Simulation summary

At the PBEsol level, ThTl₃ (Pm-3m, No. 221) shows a logarithmically averaged phonon energy ħω_log of 8.0 meV, a defect-free London length λL of 36 nm, a superconducting coherence length in the clean limit of 5239 nm and a twice the first moment of the Eliashberg function α²F(ω) of 33 meV². According to PBEsol, BaYTe₂ (P6₃/mmc, No. 194) has a logarithmically averaged phonon energy ħω_log of 10.8 meV and a twice the first moment of the Eliashberg function α²F(ω) of 45 meV².